Computed values

- gaseous In(OiPr)3, name: triisopropoxoindium: G0W0@ωB97X-D3(BJ)//ωB97X-D3(BJ) (remark: not checked against measurements) ionisation energy of occupied level 14, counted from the highest, degenerate levels grouped 18.9 eV, ionisation energy of occupied level 15, counted from the highest, degenerate levels grouped 19.3 eV, ionisation energy of occupied level 16, counted from the highest, degenerate levels grouped 22.4 eV, ionisation energy of occupied level 17, counted from the highest, degenerate levels grouped 23.7 eV, ionisation energy of occupied level 18, counted from the highest, degenerate levels grouped 24.0 eV, ionisation energy of occupied level 19, counted from the highest, degenerate levels grouped 24.8 eV
- gaseous SnCl3(OCH2CF3), name: trichloro(2,2,2-trifluoroethoxo)tin: G0W0@ωB97X-D3(BJ)//ωB97X-D3(BJ) (remark: not checked against measurements) ionisation energy of occupied level 14, counted from the highest, degenerate levels grouped 17.3 eV, ionisation energy of occupied level 15, counted from the highest, degenerate levels grouped 18.1 eV, ionisation energy of occupied level 16, counted from the highest, degenerate levels grouped 19.6 eV, ionisation energy of occupied level 17, counted from the highest, degenerate levels grouped 20.7 eV, ionisation energy of occupied level 18, counted from the highest, degenerate levels grouped 22.7 eV, ionisation energy of occupied level 19, counted from the highest, degenerate levels grouped 25.3 eV
- gaseous [AlMe2(OiPr)]2, name: isopropoxodimethylaluminium dimer: G0W0@ωB97X-D3(BJ)//ωB97X-D3(BJ) (remark: not checked against measurements) ionisation energy of occupied level 14, counted from the highest, degenerate levels grouped 14.5 eV, ionisation energy of occupied level 15, counted from the highest, degenerate levels grouped 15.6 eV, ionisation energy of occupied level 16, counted from the highest, degenerate levels grouped 16.1 eV, ionisation energy of occupied level 17, counted from the highest, degenerate levels grouped 16.8 eV, ionisation energy of occupied level 18, counted from the highest, degenerate levels grouped 17.6 eV, ionisation energy of occupied level 19, counted from the highest, degenerate levels grouped 19.7 eV
- gaseous Te(NHMe)(NEtMe), name: (ethylmethylamido)(methylamido)tellurium: G0W0@ωB97X-D3(BJ)//ωB97X-D3(BJ) (remark: not checked against measurements) ionisation energy of occupied level 14, counted from the highest, degenerate levels grouped 21.6 eV, ionisation energy of occupied level 15, counted from the highest, degenerate levels grouped 22.0 eV, ionisation energy of occupied level 16, counted from the highest, degenerate levels grouped 23.9 eV, ionisation energy of occupied level 17, counted from the highest, degenerate levels grouped 27.0 eV, ionisation energy of occupied level 18, counted from the highest, degenerate levels grouped 27.6 eV
- gaseous SnCl2(SMe2), name: dichloro(dimethyl sulfide)tin: G0W0@ωB97X-D3(BJ)//ωB97X-D3(BJ) (remark: not checked against measurements) ionisation energy of occupied level 14, counted from the highest, degenerate levels grouped 23.7 eV, ionisation energy of occupied level 15, counted from the highest, degenerate levels grouped 23.8 eV, ionisation energy of occupied level 16, counted from the highest, degenerate levels grouped 26.2 eV
- gaseous AlBr3(OMe2), name: tribromo(dimethyl ether)aluminium: G0W0@ωB97X-D3(BJ)//ωB97X-D3(BJ) (remark: not checked against measurements) ionisation energy of occupied level 14, counted from the highest, degenerate levels grouped 23.3 eV, ionisation energy of occupied level 15, counted from the highest, degenerate levels grouped 23.5 eV, ionisation energy of occupied level 16, counted from the highest, degenerate levels grouped 23.6 eV, ionisation energy of occupied level 17, counted from the highest, degenerate levels grouped 25.1 eV, ionisation energy of occupied level 18, counted from the highest, degenerate levels grouped 34.4 eV
- gaseous SnH3(NiPr2), name: (diisopropylamido)trihydridotin: G0W0@ωB97X-D3(BJ)//ωB97X-D3(BJ) (remark: not checked against measurements) ionisation energy of occupied level 14, counted from the highest, degenerate levels grouped 16.3 eV, ionisation energy of occupied level 15, counted from the highest, degenerate levels grouped 16.4 eV, ionisation energy of occupied level 16, counted from the highest, degenerate levels grouped 18.9 eV, ionisation energy of occupied level 17, counted from the highest, degenerate levels grouped 19.3 eV, ionisation energy of occupied level 18, counted from the highest, degenerate levels grouped 22.3 eV, ionisation energy of occupied level 19, counted from the highest, degenerate levels grouped 23.0 eV
- gaseous ZnMe(dmp), name: (3-dimethylaminopropyl)(methyl)zinc: G0W0@ωB97X-D3(BJ)//ωB97X-D3(BJ) (remark: not checked against measurements) ionisation energy of occupied level 14, counted from the highest, degenerate levels grouped 16.0 eV, ionisation energy of occupied level 15, counted from the highest, degenerate levels grouped 16.7 eV, ionisation energy of occupied level 16, counted from the highest, degenerate levels grouped 16.8 eV, ionisation energy of occupied level 17, counted from the highest, degenerate levels grouped 18.8 eV, ionisation energy of occupied level 18, counted from the highest, degenerate levels grouped 20.3 eV, ionisation energy of occupied level 19, counted from the highest, degenerate levels grouped 21.0 eV